{"compound": "monoclinic AgPt(SO4)2", "space_group": "C2/m", "method": "r2SCAN meta-GGA", "largest spin moment within a sphere [μB]": 0.54}